DFT results

baddeleyite-type HfO2, pair made of a missing oxygen atom and strontium on the hafnium site (V_O–Sr_Hf), on the O site with 3 Hf neighbours at a mean 2.08 Å, net spin 0 μB at charge 0 and 1 μB at charge -1 by hybrid DFT (HSE06) (remark: the host also self-traps holes; such energies were too low in their lab check) => vertical emission energy if radiative (hole capture at charge -1) 3.05 eV, vertical photoionization energy (hole release from charge 0) 5.72 eV